We ran PBEsol on Zr3Ge2SiN8 [Pm] and found that its average electron effective mass is 0.57 m_0.
When As2HgMgO7 [C2, monoclinic] is calculated with PBEsol, the average electron effective mass is 0.31 m_0.
We ran PBEsol on ordered Ba0.25Sr0.75F2 [R-3m, rhombohedral] (+0.5% biaxial strain in the (0001) plane) and found that its average electron effective mass is 0.50 m_0.
We ran LDA on ordered Ba0.5Sr0.5ZrO3 [P4/mmm, tetragonal] (+3.6% biaxial strain in the (001) plane) and found that its average electron effective mass is 0.50 m_0.
We ran LDA on Ba2ZrSnO6 [P4/mmm] and found that its average electron effective mass is 0.33 m_0.
When W2MoS5Se [Cm] (+1% uniaxial strain along [010]) is calculated with GFN1-xTB (tight binding) (remark: doubtful), the average electron effective mass is 1.03 m_0.
When hexagonal LiO (-1.5% biaxial strain in the (0001) plane) is calculated with r2SCAN, the average electron effective mass is 0.89 m_0.
When LaSbAl2O6 [R32] is calculated with PBE, the average electron effective mass is 0.31 m_0.
We ran PBEsol on ordered SnGe0.5Si1.5N4 [Pm, monoclinic] (-0.5% biaxial strain in the (001) plane) and found that its average electron effective mass is 0.34 m_0.
When zhangpeishanite (BaClF) (at 1.5 GPa) is calculated with r2SCAN, the average electron effective mass is 0.54 m_0.
We ran PBE on the bismuth tungsten oxide Bi2WO6 [Cmce, orthorhombic] (remark: doubtful) and found that its average electron effective mass is 0.34 m_0.
We ran PBE on ordered RbTa0.5Nb0.5O3 [Pmm2, orthorhombic] and found that its average electron effective mass is 0.55 m_0.